[r2SCAN meta-GGA] TaP (#187): ΔH_f = -1.0 eV/atom
[r2SCAN+rVV10] Zn(NO3)2 (#148): ΔH_f = -0.6 eV/atom; vs measured: Zn(NO3)2 (Pa-3): formation enthalpy -483.7 kJ/mol (298 K)